Simulation summary

compound, case, method, remark, result
Ga1 N1, "F interstitial defect next to F at the N position (F_{i}–F_{N}), charge state +1", r2SCAN, such values missed their lab check, "nitrogen 1s initial-state core-level shift (CLS) in binding energy with respect to the pristine crystal, for the one atom with the highest value among 3 inequivalent types 3.3 Å from the center of the defect 0.65 eV; defect-induced change in the 1s binding energy of one nitrogen atom 3.4 Å from the center of the defect (initial-state model, relative to the perfect crystal) 0.23 eV"
beta-Si3N4, "Ti at the Si position (Ti_{Si}), charge state 0", r2SCAN, such values missed their lab check, "N 1s binding-energy shift from the defect-free crystal in the initial-state approximation (average of 2 atoms 1.9 Å from the defect center, 3rd highest shift of 3 distinct groups at that distance) -0.34 eV; N 1s BE(defective) − BE(pristine), initial state only, single atom, 2nd highest value of 3 kinds of site at 1.9 Å from the defect centre -0.22 eV; nitrogen 1s initial-state core-level shift (CLS) in binding energy with respect to the pristine crystal, for the one atom with the highest value among 3 inequivalent types 1.9 Å from the center of the defect -0.10 eV; Si 2p BE(defective) − BE(pristine), initial state only, 2-atom mean for the lower-valued of 2 kinds of site at 3.0 Å from the defect centre -0.12 eV; initial-state Si 2p core-level binding energy shift relative to the pristine crystal for an atom 3.0 Å from the defect center (higher value of 2 inequivalent site types at that distance) -0.02 eV; defect-induced change in the 1s binding energy of one nitrogen atom 3.0 Å from the center of the defect (initial-state model, relative to the perfect crystal) 0.25 eV"